DFT results

| Compound | Symmetry | Functional | Effective valence band density of states (300 K) [cm⁻³] | Splitting between the top valence band and the next same-spin band [eV] | Energy offset to the valence-band maximum of the other spin channel [eV] |
|---|---|---|---|---|---|
| As1 Gd2 O2 Sb1 Zn2 | No. 99 | r2SCAN | 9.8e+19 | 0.00 | 0.01 |
| Mn1 O6 Pu1 Rb1 | No. 149 | r2SCAN | 2.5e+20 | 0.00 | 0.46 |